{"compound": "As₅P", "space_group": "Aem2", "method": "PET-MAD-S 1.6+D3(BJ) (machine-learned potential)", "remark": "doubtful: it relaxed to a cell whose proportions differ from the given one's by over 8%", "wavenumber of the lowest-lying optical phonon at the Brillouin zone centre (negative if imaginary) [cm-1]": 28.91}
{"compound": "ordered In₀.₈Al₀.₂Sb", "space_group": "I4̄m2", "method": "PBEsol", "wavenumber of the lowest-lying optical phonon at the Brillouin zone centre (negative if imaginary) [cm-1]": 34.01}